First-principles data

With r2SCAN, we obtain for GeRuS [#31] an rms displacement u_rms of Ge along [100] at T = 298 K of 0.069 angstrom, an rms vibrational amplitude of Ge in the b direction at 298 K of 0.063 angstrom, a 298 K rms displacement ⟨u_c²⟩^(1/2) of germanium atoms of 0.063 angstrom, an rms displacement u_rms of Ru along [100] at T = 298 K of 0.052 angstrom, an rms vibrational amplitude of Ru in the b direction at 298 K of 0.053 angstrom and a 298 K rms displacement ⟨u_c²⟩^(1/2) of ruthenium atoms of 0.052 angstrom.
Calculations on electrons in Sr3Ga4O9 [P-1] with HSE06 + SOC yield a Seebeck coefficient at 300 K and a carrier concentration of 1e+18 cm⁻³ of -371 uV/K, a Seebeck coefficient at 300 K and a carrier concentration of 1e+19 cm⁻³ of -183 uV/K and a Seebeck coefficient at 300 K and a carrier concentration of 1e+20 cm⁻³ of -54 uV/K.
Calculations on Sr2LaRhO6 [#14] with r2SCAN (remark: has imaginary modes; may be too low, without LO-TO splitting) yield a maximum phonon wavenumber of 689 cm^-1.
With r2SCAN, we obtain for monticellite (CaMgSiO4) a relative change in cell parameter a (%) for a relative volume change of 1% of 0.45, a percent change in lattice parameter b per 1% change in volume of 0.29 and a % change in c per 1% change in cell volume of 0.26.
With HSE06, we obtain for free carriers (electrons) in Nd4O4Se3 [#38] a Seebeck coefficient at 900 K and a carrier concentration of 1e+18 cm⁻³ of -633 uV/K, a Seebeck coefficient at 900 K and a carrier concentration of 1e+19 cm⁻³ of -436 uV/K, a Seebeck coefficient at 900 K and a carrier concentration of 1e+20 cm⁻³ of -246 uV/K and a Seebeck coefficient at 900 K and a carrier concentration of 1e+21 cm⁻³ of -86 uV/K.
Calculations on Co4B6O13 [#217] with HSE06 yield an ion-clamped dielectric constant of 3.18, a refractive index (RI) of 1.78, a birefringence of 0.000, a below-gap reflectance of 0.079 and a high-frequency polarizability α_∞ of 21.1 Å³ per formula unit.
With r2SCAN, we obtain for hexagonal perovskite RbMgH3 a shortest Mg–H bond length of 2.00 angstrom and a shortest Rb–H bond length of 2.94 angstrom.
With r2SCAN + SOC, we obtain for free carriers (electrons) in Ba3AsN [#12] a Seebeck coefficient at 600 K and a carrier concentration of 1e+18 cm⁻³ of -580 uV/K, a Seebeck coefficient at 600 K and a carrier concentration of 1e+19 cm⁻³ of -384 uV/K, a Seebeck coefficient at 600 K and a carrier concentration of 1e+20 cm⁻³ of -209 uV/K and a Seebeck coefficient at 600 K and a carrier concentration of 1e+21 cm⁻³ of -88 uV/K.